trigonal In2 N2 Nb1 Ti3 (P3m1) was studied in r2SCAN meta-GGA, where its (ρλ)_max (worst transport axis) equals 44.3 ×10⁻¹⁶ Ω m² and its current spin polarization equals 1 %.
Sr2CoCuN (P4/mmm) was studied in r2SCAN meta-GGA, where its (ρλ)_max (worst transport axis) equals 25.6 ×10⁻¹⁶ Ω m².
tetragonal Fe2 Si2 Y1 (I4/mmm) was studied in r2SCAN meta-GGA, where its (ρλ)_max (worst transport axis) equals 26.4 ×10⁻¹⁶ Ω m² and its current spin polarization equals 87 %.
Lu2Au (Pnma) was studied in r2SCAN meta-GGA, where its (ρλ)_max (worst transport axis) equals 46.6 ×10⁻¹⁶ Ω m².